{"formula": "Ta5B2Si", "sg": "Fmmm", "case": "substitutional In on the Si site (InSi), 1 of 4 replaced", "xc": "MS1", "remark": "doubtful: it includes the strain energy of another functional's geometry", "substitution energy E_sub [eV]": 3.00}
{"formula": "Ga4P3Sb", "sg": "I-42m", "case": "(100) surface, 14.0 Å film", "xc": "GGA-PBEsol", "surface energy per unit area [J m-2]": 1.18}
{"formula": "Zr3Ir2RhAl3(10-10)", "sg": "P-62m", "case": "film thickness 6.1 Å", "xc": "HSE", "density of states within about 0.2 eV of the Fermi energy [states/eV per atom]": 0.530}
{"formula": "Au8AgZn6", "sg": "R-3", "xc": "PET-OMat-S (machine-learned potential)", "remark": "without LO-TO splitting", "maximum zone-center phonon frequency (no LO-TO splitting) [1/cm]": 190}
{"formula": "D88 Zr5Si3", "case": "substitutional Sn on the Si site (SnSi), 1 of 12 replaced", "xc": "r²SCAN+rVV10+SOC", "density of states within about 0.4 eV of the Fermi energy [states/eV per atom]": 0.496}
{"formula": "TaNb4Se2S2", "sg": "C2/m", "case": "substitutional P on the S site (PS), 1 of 6 replaced", "xc": "r²SCAN", "unit-cell parameter a [Å]": 13.73, "lattice parameter b [Å]": 3.391, "c-axis lattice parameter [Å]": 9.553, "mean distance between the dopant and its 6 nearest neighbours [Å]": 2.563, "relative change in volume per atom [%]": 0.269}
{"formula": "Zr2InN", "sg": "R-3m", "case": "(11-20) surface, 9.8 Å film", "xc": "r²SCAN", "work function φ [eV]": 3.33}
{"formula": "Ti5Ru4Al(110)", "sg": "P4/mmm", "case": "film thickness 6.5 Å", "xc": "r²SCAN", "calculated Eg [eV]": 0.00}
{"formula": "HgZnSn2Sb4", "sg": "I-4", "xc": "WC", "bulk modulus [GPa]": 47}
{"formula": "SnHgSe2", "sg": "R3m", "xc": "LDA", "C33 [GPa]": 40.07, "C44 [GPa]": 8.69, "νH": 0.338}
{"formula": "NiGeO3(0001)", "sg": "R-3", "case": "film thickness 18.2 Å", "xc": "vdW-DF-cx", "EA [eV]": 4.46}
{"formula": "NbReS2Te2(110)", "sg": "Imm2", "case": "film thickness 15.3 Å", "xc": "GGA-PBEsol", "surface energy per unit area [J m-2]": 0.57}
{"formula": "TiMnSb(11-20)", "sg": "P6_3/mmc", "case": "film thickness 4.5 Å", "xc": "GGA-PBEsol", "remark": "doubtful", "density of states within about 0.2 eV of the Fermi energy [states/eV per atom]": 0.866, "spin polarization near the Fermi level [%]": -21.32, "maximum spin magnetic moment on a single atom [Bohr magnetons]": 3.030}
{"formula": "Zr6MoAg", "sg": "C2/m", "xc": "LDA", "density of states within about 0.2 eV of the Fermi energy [states/eV per atom]": 1.065}
{"formula": "Ta3Mo2", "sg": "P4/mmm", "xc": "r²SCAN", "unit-cell parameter a [Å]": 3.225, "c-axis lattice parameter [Å]": 16.26}
{"formula": "TiNiAl2", "sg": "Cmcm", "case": "(001) surface, 15.6 Å film", "xc": "r²SCAN", "⟨dNN⟩ [Å]": 2.408, "extent of the slab's atomic coordinates along the surface normal [Å]": 14.96, "minimum nearest-neighbour distance [Å]": 2.342}
{"formula": "CaRhGeSi2(100)", "sg": "I4mm", "case": "film thickness 4.2 Å", "xc": "GGA-PBEsol", "remark": "doubtful", "density of states within about 0.2 eV of the Fermi energy [states/eV per atom]": 0.560}
{"formula": "Sr2IrIn2", "sg": "C2/m", "xc": "r²SCAN", "mass per unit volume [g/cc]": 6.857, "⟨dNN⟩ [Å]": 2.933, "β (conventional cell) [deg]": 114.2, "mean interatomic distance between indium and its 2 nearest neighbouring atoms [Å]": 2.794}
{"formula": "Mg3CdZn4O8", "sg": "P3m1", "case": "neutral O vacancy (site 6 of 8), 48-atom cell, from the pure elements", "xc": "GGA-PBEsol", "energy of formation [eV]": 4.66}
{"formula": "KTlCl4", "sg": "I41/a", "case": "(001) surface, 3.8 Å film", "xc": "PBEsol+D3(BJ)", "VBM depth below vacuum [eV]": 7.49}
{"formula": "Mn3Ga2Al2", "sg": "C2/m", "case": "(100) surface, 8.1 Å film", "xc": "r²SCAN", "work function φ [eV]": 4.58}
{"formula": "Mn4AlC2As(11-20)", "sg": "P-6m2", "case": "film thickness 7.3 Å", "xc": "r²SCAN", "remark": "doubtful", "surface energy per unit area [J m-2]": 1.60}
{"formula": "Zn3Ga2Se6", "sg": "R3", "case": "neutral Ga monovacancy (VGa) (site 1 of 2), 44-atom host supercell", "xc": "PBEsol+SOC", "remark": "doubtful: the moment doesn't fit the electron count, so bands are partly filled on this k-mesh", "cell spin magnetic moment [Bohr magnetons]": 2.216, "maximum spin magnetic moment on a single atom [Bohr magnetons]": 0.259, "magnitude of the largest atomic orbital magnetic moment [Bohr magnetons]": 0.015}
{"formula": "Ni2GaS3", "sg": "Cc", "case": "neutral S monovacancy (VS) (site 3 of 3), pure-element reservoirs, 36-atom supercell", "xc": "r²SCAN", "energy of formation [eV]": 2.87}